{"compound": "CaZn₃SSe₃", "space_group": "P3m1, no. 156", "method": "r²SCAN", "formation energy [eV/atom]": -1.09}